First-principles data

The neutral point defect Nᵢ in Ta₃Ni [Pm3̄n] (supercell of 32 atoms) was studied in DFT-PBEsol, where its density of states within about 0.4 eV of the Fermi energy equals 0.894 states/eV per atom.

Within DFT-r2SCAN, TiCo₂Ni₃Al₄ [P4mm] is found to have a density of states within about 0.4 eV of the Fermi energy of 0.635 states/eV per atom.

The point defect Pb_Sn in Rh₇Sn [Fm3̄m] (1/4 substitution) was studied in DFT-PBEsol, where its density of states within about 0.4 eV of the Fermi energy equals 1.105 states/eV per atom.

Within DFT-PBEsol, the neutral point defect Cu_Ag in AuAgCu₂ [Pmmm] (supercell of 32 atoms) is found to have a density of states within about 0.4 eV of the Fermi energy of 0.279 states/eV per atom.